Computed values

## GaAlNAs (space group P2221), -1% biaxial strain in the (010) plane
DFT (PBEsol) results
calculated energy gap: 0.00 eV

## ZrSi3CGe3 (space group #38)
DFT-LDA results
remark: doubtful
D(E) averaged from about 0.2 eV below to about 0.2 eV above E_F: 0.387 states/eV per atom

## ordered Ca2AsBr0.5I0.5 (space group #166), +3% shear strain between [11-20] and [1-100]
DFT (r2SCAN) results
mean NN distance: 2.984 Å
shortest I nearest-neighbour distance: 3.375 Å
maximum first-shell I–neighbour separation r_max: 3.425 Å

## Ti2CuB2 (space group #65)
r2SCAN+SOC results
atomic volume: 10.8 Å³ per atom

## NiSnF6 (space group #148), at 10 GPa
MS-PBEl results
magnetization M: 0.25 μB/atom

## ordered Sn0.1Si0.3Ge0.6 (space group #8)
PET-OMAD-S (machine-learned potential) results
longitudinal wave velocity of the polycrystalline aggregate: 5.065 km s⁻¹
polycrystalline transverse sound velocity: 2.904 km s⁻¹
Θ_D (elastic): 338.3 K

## TaGe (space group #187)
vdW-DF3-opt2 results
D(E) averaged from about 0.2 eV below to about 0.2 eV above E_F: 0.430 states/eV per atom
mean magnitude of the group velocity on the Fermi surface: 6.313 10⁵ m/s

## NaYIn2Cl6 (space group #146)
DD-PBE0 results
calculated min. direct gap: 5.658 eV